DFT-r2SCAN run on Y2ZnSb (Amm2) finished: formation energy = -0.9 eV/atom